Calculated properties

CH3C(CH2)CH3 adsorbed on Al-terminated NiAl(100); RPBE//rev-vdW-DF2 (remark: the same calculation in rev-vdW-DF2 missed its lab check on binding energies); adsorption free energy in the harmonic approximation at 200 °C and 10 Pa: 0.60 eV; adsorption free energy in the harmonic approximation at 300 °C and 10 Pa: 0.87 eV; adsorption free energy in the harmonic approximation at 400 °C and 10 Pa: 1.13 eV